First-principles data

Ti2HfCN2 (space group I4/mmm)
functional: DFT-r2SCAN
(ρλ)_ab: 8.762 10⁻¹⁶ Ω m²
(ρλ)_c: 8.068 10⁻¹⁶ Ω m²
ν_VRH: 0.206
speed of sound (longitudinal, polycrystalline): 8.039 km/s
vt (polycrystal): 4.893 km/s
Debye temperature from elastic constants: 733.5 K

4H-metallic silver, -4.5% equibiaxial strain in (0001), other strain components zero
functional: DFT-PBEsol
(ρλ)_ab: 7.770 10⁻¹⁶ Ω m²
(ρλ)_c: 8.534 10⁻¹⁶ Ω m²
mean in-plane stress σ∥ (positive = tensile): -18.35 GPa